{"compound": "CaRuSi", "space_group": "P4/nmm, no. 129", "method": "DFT-r2SCAN", "EFG V_zz (Ca) [×10²¹ V/m²]": -1.41, "EFG asymmetry parameter η at the Ca site": 0.00, "Ca quadrupolar coupling constant C_Q (absolute value) [MHz]": 1.39, "highest pure quadrupole resonance frequency of calcium [MHz]": 0.299, "EFG V_zz (Ru) [×10²¹ V/m²]": 9.90, "EFG asymmetry parameter η at the Ru site": 0.00}
{"compound": "YTiSn", "space_group": "P4/nmm, no. 129", "method": "DFT-r2SCAN", "tin 5p occupation number per atom": 3.3, "centroid of the occupied Sn 5p PDOS (E_F = 0) [eV]": -2.32}
{"compound": "C8H2Mn2O6", "space_group": "R-3", "method": "r²SCAN+rVV10", "average Bader volume of Mn [Å^3]": 12.5, "average Bader volume of H [Å^3]": 6.2, "average Bader volume of C [Å^3]": 9.1, "average Bader volume of O [Å^3]": 15.3}
{"compound": "VFeAl12", "space_group": "Amm2, no. 38", "method": "DFT-r2SCAN", "C44 [GPa]": 76.3, "C55 [GPa]": 71.9, "C66 [GPa]": 55.5}